Computed values

Calculations on Nb₃Te₄ [P6₃/m] (T = 300 K) with r²SCAN+rVV10 (remark: metallic, and in good metals electrons carry most of the heat; the lattice part leaves out scattering by electrons, so may be too high) yield a Wiedemann–Franz estimate of the electron thermal conductivity in r2SCAN at 300 K of 1.6 W/(m K), an a-axis lattice thermal conductivity of 2.2 W/(m K), a lattice thermal conductivity along the b axis of 2.2 W/(m K) and a κL along c of 4.8 W/(m K).

Calculations on Ta₂Si [I4/mcm] (T = 300 K) with r²SCAN (remark: metallic, and in good metals electrons carry most of the heat; the lattice part leaves out scattering by electrons, so may be too high) yield an electronic thermal conductivity κe at 300 K estimated using the Wiedemann-Franz law of 21 W/(m K), an a-axis lattice thermal conductivity of 46 W/(m K), a lattice thermal conductivity along the b axis of 46 W/(m K) and a κL along c of 51 W/(m K).

With r²SCAN, we obtain for Nb₅Si₃ [I4/mcm] (T = 300 K) (remark: metallic, and in good metals electrons carry most of the heat; the lattice part leaves out scattering by electrons, so may be too high) an electronic thermal conductivity κe at 300 K estimated using the Wiedemann-Franz law of 29 W/(m K), a κL of 29 W/(m K), a lattice thermal conductivity without isotope scattering of 29 W/(m K), a lattice thermal conductivity κL for 100 nm grains of 11 W/(m K), a lattice thermal diffusivity of 13 mm²/s, a CV/V of 2.25 MJ/(m³ K) and a heat-capacity-weighted mean anharmonic linewidth relative to frequency (%) of 0.38.

With r²SCAN, we obtain for Ir₃Si [I4/mcm] (T = 300 K) (remark: metallic, and in good metals electrons carry most of the heat; the lattice part leaves out scattering by electrons, so may be too high) an electronic thermal conductivity κe at 300 K estimated using the Wiedemann-Franz law of 9.3 W/(m K), a κL of 5.0 W/(m K), a lattice thermal conductivity without isotope scattering of 5.0 W/(m K), a lattice thermal conductivity κL for 100 nm grains of 4.1 W/(m K), a lattice thermal diffusivity of 1.8 mm²/s, a CV/V of 2.79 MJ/(m³ K) and a heat-capacity-weighted mean anharmonic linewidth relative to frequency (%) of 1.5.